{"compound": "niobium tin rhenium selenide (Nb₂SnReSe₈)", "space_group": "Cm", "system": "under uniaxial strain of +2.25% in the [010] direction", "method": "r²SCAN+rVV10", "remark": "doubtful: the average over energy may be far from the value at the Fermi level itself, and can even change the other way", "density of states N(E) averaged over approximately E_F ± 0.4 eV [states/eV per atom]": 0.361}
{"compound": "Cu3Co4Ni5", "space_group": "Pmm2", "method": "DFT (LDA)", "density of states N(E) averaged over approximately E_F ± 0.4 eV [states/eV per atom]": 1.391, "spin polarization near E_F [%]": -62.28, "largest single-site spin moment (m_max) [Bohr magnetons]": 1.682}
{"compound": "intermetallic Cu₂Co₈In₅Ga", "space_group": "I4/mmm", "method": "mBEEF", "density of states N(E) averaged over approximately E_F ± 0.4 eV [states/eV per atom]": 0.686, "spin polarization near E_F [%]": -49.78, "largest single-site spin moment (m_max) [Bohr magnetons]": 1.780}
{"compound": "intermetallic W₂NiPt", "space_group": "I4/mmm", "method": "mBEEF", "density of states N(E) averaged over approximately E_F ± 0.4 eV [states/eV per atom]": 0.802}
{"compound": "zirconium molybdenum germanide (Zr₄MoGe₃)", "space_group": "I4/mcm", "method": "DFT-PBEsol", "density of states N(E) averaged over approximately E_F ± 0.4 eV [states/eV per atom]": 0.618, "G_H [GPa]": 73.84, "isotropic Young's modulus in the Voigt–Reuss–Hill (VRH) scheme [GPa]": 190.7, "second-order elastic constant C11 [GPa]": 282.8, "second-order elastic constant C12 [GPa]": 111.1, "second-order elastic constant C13 [GPa]": 76.51}
{"compound": "HfZrTa₄Mo₂C₆", "space_group": "Pm", "system": "(010)-plane biaxial strain: +1.5%", "method": "HSE12s", "density of states N(E) averaged over approximately E_F ± 0.4 eV [states/eV per atom]": 0.190}
{"compound": "titanium oxide (Ti₃O)", "space_group": "R32", "system": "pressure: 6 GPa", "method": "MS-PBEl", "density of states N(E) averaged over approximately E_F ± 0.4 eV [states/eV per atom]": 0.657}
{"compound": "La8IrRuZn6", "space_group": "Cmmm", "system": "at 3 GPa", "method": "vdW-DF-cx", "density of states N(E) averaged over approximately E_F ± 0.4 eV [states/eV per atom]": 0.763}
{"compound": "InSn2Sb3", "space_group": "Cm", "method": "DFT-r2SCAN", "density of states N(E) averaged over approximately E_F ± 0.4 eV [states/eV per atom]": 0.298}
{"compound": "intermetallic CrRhPd₆", "space_group": "P4/mmm", "system": "(110)-plane biaxial strain: -1%", "method": "r²SCAN+rVV10", "remark": "doubtful", "density of states N(E) averaged over approximately E_F ± 0.4 eV [states/eV per atom]": 1.334, "largest single-site spin moment (m_max) [Bohr magnetons]": 3.411}
{"compound": "CuAsTe", "space_group": "Pbcn", "system": "constrained to the CuAsSe lattice", "method": "DFT-r2SCAN", "density of states N(E) averaged over approximately E_F ± 0.4 eV [states/eV per atom]": 0.221}
{"compound": "lanthanum titanium aluminum oxide (La₃TiAl₂O₉)", "space_group": "P3̄m1", "system": "pressure: 12 GPa", "method": "DFT-PBEsol", "density of states N(E) averaged over approximately E_F ± 0.4 eV [states/eV per atom]": 0.320, "spin polarization near E_F [%]": 41.53, "largest single-site spin moment (m_max) [Bohr magnetons]": 0.483}
{"compound": "Au8In2SnPbSb4", "space_group": "Cmmm", "system": "+1.5% shear strain between [100] and [010]", "method": "DFT-r2SCAN", "density of states N(E) averaged over approximately E_F ± 0.4 eV [states/eV per atom]": 0.413, "strain energy per atom [meV/atom]": 0.021, "stress in shear [GPa]": 0.017}
{"compound": "intermetallic Ta₄Co₇Ag", "space_group": "R3̄m", "system": "under uniaxial strain of -3% in the [11̄00] direction", "method": "r²SCAN+rVV10", "density of states N(E) averaged over approximately E_F ± 0.4 eV [states/eV per atom]": 1.026, "spin polarization near E_F [%]": -1.09, "largest single-site spin moment (m_max) [Bohr magnetons]": 1.671}
{"compound": "ReW3S7Te", "space_group": "P3m1", "method": "SCAN+rVV10", "remark": "doubtful", "density of states N(E) averaged over approximately E_F ± 0.4 eV [states/eV per atom]": 0.265, "spin polarization near E_F [%]": 18.44, "largest single-site spin moment (m_max) [Bohr magnetons]": 0.511}
{"compound": "Cu₄SiGeTe₆", "space_group": "Cm", "system": "(100)-plane biaxial strain: -2.4%", "method": "DFT-r2SCAN", "density of states N(E) averaged over approximately E_F ± 0.4 eV [states/eV per atom]": 0.211, "strain energy per atom [meV/atom]": 11.29, "average in-plane normal stress (+ tensile, − compressive) [GPa]": -2.954}
{"compound": "pyrite-type PdSe₂", "method": "r²SCAN+D3(BJ)", "density of states N(E) averaged over approximately E_F ± 0.4 eV [states/eV per atom]": 0.535, "G_H [GPa]": 18.40, "isotropic Young's modulus in the Voigt–Reuss–Hill (VRH) scheme [GPa]": 51.92, "total energy relative to the octahedrally coordinated 1T polytype [meV/atom]": 24.43, "Voigt-Reuss-Hill Poisson ratio ν_VRH": 0.411, "polycrystalline longitudinal sound velocity [km/s]": 4.064}
{"compound": "Ti5In11", "space_group": "P4mm", "method": "OFR2", "density of states N(E) averaged over approximately E_F ± 0.4 eV [states/eV per atom]": 0.531}
{"compound": "NbV7B8", "space_group": "C2", "method": "LAK", "density of states N(E) averaged over approximately E_F ± 0.4 eV [states/eV per atom]": 0.332}
{"compound": "V₄S₂Te₃Se₃", "space_group": "Pm", "method": "DFT-r2SCAN", "density of states N(E) averaged over approximately E_F ± 0.4 eV [states/eV per atom]": 0.355, "spin polarization near E_F [%]": 6.83, "largest single-site spin moment (m_max) [Bohr magnetons]": 1.171}
{"compound": "intermetallic HfPdFeGa", "space_group": "I4̄m2", "system": "under +3.6% shear between [001] and [110]", "method": "DFT-r2SCAN", "density of states N(E) averaged over approximately E_F ± 0.4 eV [states/eV per atom]": 0.585, "largest single-site spin moment (m_max) [Bohr magnetons]": 2.043, "strain energy per atom [meV/atom]": 4.694, "stress in shear [GPa]": 2.770}
{"compound": "Ru₂PdNi₃GeSi₂", "space_group": "Ama2", "method": "DFT-r2SCAN", "density of states N(E) averaged over approximately E_F ± 0.4 eV [states/eV per atom]": 0.573}
{"compound": "ordered CuS₀.₅Te₀.₅", "space_group": "R3m", "method": "DFT-HSE06", "density of states N(E) averaged over approximately E_F ± 0.4 eV [states/eV per atom]": 0.553}
{"compound": "intermetallic Sc₃HfAg₄", "space_group": "I4/mmm", "system": "I4/mmm configuration, 42% heteroatomic pairs", "method": "r²SCAN+SOC", "density of states N(E) averaged over approximately E_F ± 0.4 eV [states/eV per atom]": 0.953}